Crystal & Space group & System & Method & Remark & Result \\
\hline
antimony monophosphide (SbP) & #164 & - & r2SCAN+D4 & - & density of states within about 0.4 eV of the Fermi level 0.145 states/eV per atom \\
Rb2PbO3 & Cmc21 & - & LDA & - & calculated band gap 1.35 eV \\
TaCr$_{2}$Mn intermetallic & #216 & +1.2% biaxial strain parallel to (111) & PET-OMat-S (machine-learned potential) & - & volume 13.1 Å³/atom \\
BaSrPdZn intermetallic & #160 & same cell size and shape as BaSrPdAl & r2SCAN+SOC & doubtful & mean Fermi velocity 3.318 10⁵ m/s \\
CsPbBiBr$_{6}$ (cesium lead bismuth bromide) & #149 & same cell size and shape as CsPbBiCl$_{6}$ & LDA & doubtful: it relaxed to a cell whose proportions differ from the given one's by over 8% & calculated band gap 2.37 eV \\
BaSrGa$_{2}$Si$_{2}$ (barium strontium gallium silicide) & #25 & - & GAM & - & volume 26.2 Å³/atom \\
CoAl$_{2}$ intermetallic & #139 & - & PBEsol & - & volume 12.6 Å³/atom \\
FePt2Ni & P4/mmm & - & LDA & - & net magnetic moment 1.11 μB/atom \\